Computed values

BaFe₂OS₂ (Pmmn) / DFT (r2SCAN) / separation of the two highest valence bands in the VBM spin channel: 0.00 eV
Cu₂NiO₂ (C2/c) / DFT (r2SCAN) / separation of the two highest valence bands in the VBM spin channel: 0.03 eV
AgMnO2 (Cmcm) / r²SCAN+U / separation of the two highest valence bands in the VBM spin channel: 0.00 eV
ZrBr₂ (P1̄) / r²SCAN+rVV10 / separation of the two highest valence bands in the VBM spin channel: 0.02 eV
SrVSi2O6 (C2/c) / r²SCAN+U / separation of the two highest valence bands in the VBM spin channel: 0.00 eV
MgMnO2 (P21/m) / r²SCAN+U / separation of the two highest valence bands in the VBM spin channel: 0.00 eV
Rb₂WI₆ (I4/m) / r²SCAN+U+rVV10 / separation of the two highest valence bands in the VBM spin channel: 0.00 eV
ordered Cs₀.₅Li₀.₅FeI₄ (P3̄) / r²SCAN+U+rVV10 / separation of the two highest valence bands in the VBM spin channel: 0.00 eV
Rb₂NaUSe₄ (P2/m) / r²SCAN+rVV10 / separation of the two highest valence bands in the VBM spin channel: 0.05 eV
K₄Ce₃DyS₈ (R3̄m) / r²SCAN+rVV10 / separation of the two highest valence bands in the VBM spin channel: 0.00 eV / splitting between the highest spin-up and highest spin-down valence states: 2.05 eV
Bi2NiGaO6 (R3) / r²SCAN+U / separation of the two highest valence bands in the VBM spin channel: 0.01 eV
EuNi2V2O8 (R-3) / r²SCAN+U / separation of the two highest valence bands in the VBM spin channel: 0.01 eV / splitting between the highest spin-up and highest spin-down valence states: 2.93 eV